First-principles data

Q: What does RPBE give for Sb2RuAlO6 in C2/m (at 12 GPa)?
A: The N(E) within ~0.2 eV of E_F is 0.320 states/eV per atom and the spin polarization around the Fermi energy is -19.52 %.

Q: What does PBE give for S5 Ta1 V1 in I4mm, #107?
A: The N(E) within ~0.2 eV of E_F is 0.585 states/eV per atom.

Task: estimate the PW91 result for ordered W0.5Mo0.5 in Cmme, #67 (under biaxial strain of -0.75% in the (001) plane).
Answer: N(E) within ~0.2 eV of E_F 0.557 states/eV per atom and average Fermi velocity 7.393 10⁵ m/s

Task: estimate the PW91 result for InAlPSb in P3m1.
Answer: N(E) within ~0.2 eV of E_F 0.071 states/eV per atom

Task: estimate the PBE result for Mn1 Ni1 Pd2 in Pmm2, #25 (shear strain of +5.4% between the [100] and [010] directions).
Answer: N(E) within ~0.2 eV of E_F 1.145 states/eV per atom, average Fermi velocity 2.347 10⁵ m/s, spin polarization around the Fermi energy -2.31 % and maximum local spin moment 3.545 Bohr magnetons

Task: estimate the LDA result for Hf1 Nb1 S6 Zr1 in P3m1, #156 (shear strain of +1.2% between the [1-100] and [11-20] directions).
Answer: N(E) within ~0.2 eV of E_F 0.294 states/eV per atom

Task: estimate the LDA result for theta-TaN in P-6m2, #187.
Answer: N(E) within ~0.2 eV of E_F 0.037 states/eV per atom

Task: estimate the PBEsol result for RuCo in R-3m (+2.25% shear strain between [11-20] and [0001]) (remark: not the ground state).
Answer: N(E) within ~0.2 eV of E_F 1.379 states/eV per atom, average Fermi velocity 4.053 10⁵ m/s, spin polarization around the Fermi energy -7.92 %, maximum local spin moment 0.922 Bohr magnetons, elastic strain energy 2.859 meV per atom and shearing stress (τ) 3.405 GPa

Task: estimate the revPBE result for Ca1 Pb2 in P6_3/mmc, #194 (under biaxial strain of -3% in the (0001) plane).
Answer: N(E) within ~0.2 eV of E_F 0.400 states/eV per atom, elastic strain energy 12.66 meV per atom and average in-plane stress (tensile positive) -1.070 GPa

Task: estimate the PBE+D3(BJ) result for Re1 S3 Se1 Ta1 in P3m1, #156.
Answer: N(E) within ~0.2 eV of E_F 0.675 states/eV per atom, spin polarization around the Fermi energy 19.10 % and maximum local spin moment 0.329 Bohr magnetons

Q: What does optB88-vdW give for Ni1 Ru1 in R-3m, #166?
A: The N(E) within ~0.2 eV of E_F is 1.408 states/eV per atom and the average Fermi velocity is 3.504 10⁵ m/s.

Task: estimate the PBEsol result for PdNiGe2 in Pmn21 (+1.5% biaxial strain in the (001) plane, other dimensions held).
Answer: N(E) within ~0.2 eV of E_F 0.280 states/eV per atom, elastic strain energy 6.504 meV per atom and average in-plane stress (tensile positive) 4.693 GPa